When orthorhombic Hf2SnSiO8 in Imm2 is calculated with HSE06@PBE, the calculated minimum direct band gap is 4.405 eV.
We ran PBEsol+D3(BJ) on triclinic AlTe2 in P-1 and found that its calculated minimum direct band gap is 0.276 eV.